Calculated properties

gaseous SiCl2(OH), name: dichloro(hydroxo)silicon
functional: binary-encounter-Bethe (BEB) theory on G0W0 levels//ωB97X-D3(BJ)
remark: not checked against measurements
electron-impact ionisation rate coefficient for Maxwellian electrons at kT = 2 eV: 2.4e-16 m³/s
electron-impact ionisation rate coefficient for Maxwellian electrons at kT = 3 eV: 2.1e-15 m³/s
electron-impact ionisation rate coefficient for Maxwellian electrons at kT = 5 eV: 1.4e-14 m³/s
electron-impact ionisation rate coefficient for Maxwellian electrons at kT = 10 eV: 7.8e-14 m³/s

gaseous ZnCpCl, name: chloro(cyclopentadienyl)zinc
functional: binary-encounter-Bethe (BEB) theory on G0W0 levels//ωB97X-D3(BJ)
remark: not checked against measurements
electron-impact ionisation rate coefficient for Maxwellian electrons at kT = 2 eV: 5.1e-16 m³/s
electron-impact ionisation rate coefficient for Maxwellian electrons at kT = 3 eV: 3.9e-15 m³/s
electron-impact ionisation rate coefficient for Maxwellian electrons at kT = 5 eV: 2.4e-14 m³/s
electron-impact ionisation rate coefficient for Maxwellian electrons at kT = 10 eV: 1.2e-13 m³/s

gaseous Ti(OMe)4(OMe2), name: (dimethyl ether)tetramethoxotitanium
functional: binary-encounter-Bethe (BEB) theory on G0W0 levels//ωB97X-D3(BJ)
remark: not checked against measurements
electron-impact ionisation rate coefficient for Maxwellian electrons at kT = 2 eV: 7e-16 m³/s
electron-impact ionisation rate coefficient for Maxwellian electrons at kT = 3 eV: 5.8e-15 m³/s
electron-impact ionisation rate coefficient for Maxwellian electrons at kT = 5 eV: 3.9e-14 m³/s
electron-impact ionisation rate coefficient for Maxwellian electrons at kT = 10 eV: 2.1e-13 m³/s

gaseous Ti(NEtMe)4, name: tetrakis(ethylmethylamido)titanium
functional: binary-encounter-Bethe (BEB) theory on G0W0 levels//ωB97X-D3(BJ)
remark: not checked against measurements
electron-impact ionisation rate coefficient for Maxwellian electrons at kT = 2 eV: 2.1e-15 m³/s
electron-impact ionisation rate coefficient for Maxwellian electrons at kT = 3 eV: 1.4e-14 m³/s
electron-impact ionisation rate coefficient for Maxwellian electrons at kT = 5 eV: 7.7e-14 m³/s
electron-impact ionisation rate coefficient for Maxwellian electrons at kT = 10 eV: 3.8e-13 m³/s

gaseous Rh(hfac)(CO), name: carbonyl(hexafluoroacetylacetonato)rhodium
functional: binary-encounter-Bethe (BEB) theory on G0W0 levels//ωB97X-D3(BJ)
remark: not checked against measurements
electron-impact ionisation rate coefficient for Maxwellian electrons at kT = 2 eV: 6.1e-16 m³/s
electron-impact ionisation rate coefficient for Maxwellian electrons at kT = 3 eV: 4.4e-15 m³/s
electron-impact ionisation rate coefficient for Maxwellian electrons at kT = 5 eV: 2.7e-14 m³/s
electron-impact ionisation rate coefficient for Maxwellian electrons at kT = 10 eV: 1.5e-13 m³/s

gaseous Hf(vinyl)(NMe2)3, name: tris(dimethylamido)(vinyl)hafnium
functional: binary-encounter-Bethe (BEB) theory on G0W0 levels//ωB97X-D3(BJ)
remark: not checked against measurements
electron-impact ionisation rate coefficient for Maxwellian electrons at kT = 2 eV: 1.6e-15 m³/s
electron-impact ionisation rate coefficient for Maxwellian electrons at kT = 3 eV: 1e-14 m³/s
electron-impact ionisation rate coefficient for Maxwellian electrons at kT = 5 eV: 5.8e-14 m³/s
electron-impact ionisation rate coefficient for Maxwellian electrons at kT = 10 eV: 2.8e-13 m³/s

gaseous Ti(OtBu)4, name: tetrakis(tert-butoxo)titanium
functional: binary-encounter-Bethe (BEB) theory on Hartree-Fock orbitals with an ωB97M-V threshold
remark: not checked against measurements
electron-impact ionisation rate coefficient for Maxwellian electrons at kT = 2 eV: 5.7e-16 m³/s
electron-impact ionisation rate coefficient for Maxwellian electrons at kT = 3 eV: 5.9e-15 m³/s
electron-impact ionisation rate coefficient for Maxwellian electrons at kT = 5 eV: 4.8e-14 m³/s
electron-impact ionisation rate coefficient for Maxwellian electrons at kT = 10 eV: 2.9e-13 m³/s

gaseous RhH(CO)2, name: dicarbonylhydridorhodium
functional: binary-encounter-Bethe (BEB) theory on G0W0 levels//ωB97X-D3(BJ)
remark: not checked against measurements
electron-impact ionisation rate coefficient for Maxwellian electrons at kT = 2 eV: 6.8e-16 m³/s
electron-impact ionisation rate coefficient for Maxwellian electrons at kT = 3 eV: 4.1e-15 m³/s
electron-impact ionisation rate coefficient for Maxwellian electrons at kT = 5 eV: 2.1e-14 m³/s
electron-impact ionisation rate coefficient for Maxwellian electrons at kT = 10 eV: 9.7e-14 m³/s

gaseous InF(OH)2, name: fluorodihydroxoindium
functional: binary-encounter-Bethe (BEB) theory on G0W0 levels//ωB97X-D3(BJ)
remark: not checked against measurements
electron-impact ionisation rate coefficient for Maxwellian electrons at kT = 2 eV: 8.5e-17 m³/s
electron-impact ionisation rate coefficient for Maxwellian electrons at kT = 3 eV: 9.6e-16 m³/s
electron-impact ionisation rate coefficient for Maxwellian electrons at kT = 5 eV: 7.9e-15 m³/s
electron-impact ionisation rate coefficient for Maxwellian electrons at kT = 10 eV: 4.9e-14 m³/s

gaseous LaCp2(SiH3), name: bis(cyclopentadienyl)(silyl)lanthanum
functional: binary-encounter-Bethe (BEB) theory on G0W0 levels//ωB97X-D3(BJ)
remark: not checked against measurements
electron-impact ionisation rate coefficient for Maxwellian electrons at kT = 2 eV: 2.4e-15 m³/s
electron-impact ionisation rate coefficient for Maxwellian electrons at kT = 3 eV: 1.4e-14 m³/s
electron-impact ionisation rate coefficient for Maxwellian electrons at kT = 5 eV: 7e-14 m³/s
electron-impact ionisation rate coefficient for Maxwellian electrons at kT = 10 eV: 3e-13 m³/s

gaseous Ta(NMe2)2, name: bis(dimethylamido)tantalum
functional: binary-encounter-Bethe (BEB) theory on G0W0 levels//ωB97X-D3(BJ)
remark: not checked against measurements
electron-impact ionisation rate coefficient for Maxwellian electrons at kT = 2 eV: 3.9e-15 m³/s
electron-impact ionisation rate coefficient for Maxwellian electrons at kT = 3 eV: 1.6e-14 m³/s
electron-impact ionisation rate coefficient for Maxwellian electrons at kT = 5 eV: 6.2e-14 m³/s
electron-impact ionisation rate coefficient for Maxwellian electrons at kT = 10 eV: 2.3e-13 m³/s

gaseous SnMe(OMe)2, name: dimethoxo(methyl)tin
functional: binary-encounter-Bethe (BEB) theory on G0W0 levels//ωB97X-D3(BJ)
remark: not checked against measurements
electron-impact ionisation rate coefficient for Maxwellian electrons at kT = 2 eV: 5.1e-16 m³/s
electron-impact ionisation rate coefficient for Maxwellian electrons at kT = 3 eV: 3.8e-15 m³/s
electron-impact ionisation rate coefficient for Maxwellian electrons at kT = 5 eV: 2.4e-14 m³/s
electron-impact ionisation rate coefficient for Maxwellian electrons at kT = 10 eV: 1.2e-13 m³/s